Simulation summary

Q: What does DFT-HSE06 give for LiGeTaO5 (#15)?
A: The calculated band gap is 5.52 eV.

Q: What does DFT-HSE06 give for Lu4Ra3O9 (#148)?
A: The calculated band gap is 4.62 eV.